Calculated properties

Calculations on the reaction Si-CH3 + H2O → Si-OH + CH4 of one molecule with one Si-CH3 bond in organosilicate glass (SiCOH) with two methyl groups to three Si (modelled as Si27C18O45H54) (at one 1.83 Å bond picked as typical, with the attacked Si bonded to 3 O and 1 C, and the leaving C to 3 H and 1 Si at angles of 108°, 111° and 113° to the bond, in the product) with r2SCAN+rVV10 (remark: the glass is a bond-switching model) yield a distance of the molecule's oxygen atom from the attacked silicon atom of 1.62 Å.
With r2SCAN+rVV10, we obtain for the reaction Si-CH3 + H2O → Si-OH + CH4 of one molecule with one Si-CH3 bond in methylated silica glass (SiCOH) with three Si atoms per methyl group (simulation cell Si30C10O55H30) (at one 1.83 Å bond picked as typical, with the attacked Si bonded to O at 1.61, O at 1.62, O at 1.64 and C at 1.83 Å, and the leaving C to 3 H and 1 Si at angles of 110°, 111° and 112° to the bond, in the product) (remark: the glass is a bond-switching model) a distance of the molecule's oxygen atom from the attacked silicon atom of 1.62 Å.
With r2SCAN+rVV10, we obtain for the reaction Si-CH3 + H2O → Si-OH + CH4 of one molecule with one Si-CH3 bond in amorphous Si36N22C28H54 (SiCN:H, [H] = 39 at.%) (product state for one representative 1.86 Å Si–C bond, attacked Si initially coordinated by 2 N and 2 C, leaving C by 3 H and 1 Si at 110°, 110° and 113° to that bond) (remark: the glass is a bond-switching model) a distance of the molecule's oxygen atom from the attacked silicon atom of 1.65 Å.
With r2SCAN+rVV10, we obtain for the reaction Si-H + H2O → Si-OH + H2 of one molecule with one Si-H bond in Si-rich a-SiN:H with 13 at.% H (Si52N56H16 model) (at one 1.49 Å bond picked for a low transition state and for a low product, with the attacked Si bonded to 2 H and 2 N, and the leaving H to 1 Si, in the product) (remark: the glass is a bond-switching model) a distance of the molecule's oxygen atom from the attacked silicon atom of 1.64 Å.